First-principles data

CH2CH2I on MeCp-covered Ir(111) (MeCp coverage 1.9 nm⁻²) (slab cell with a surface area of 1.61 nm²) was studied in rev-vdW-DF2, where its shortest bond from adsorbate C to surface Ir equals 2.13 Å, its shortest bond from adsorbate I to surface Ir equals 2.67 Å, its longest C-H bond length within the adsorbate equals 1.11 Å, its C-C bond length within the adsorbate equals 1.50 Å and its C-I bond length within the adsorbate equals 2.22 Å.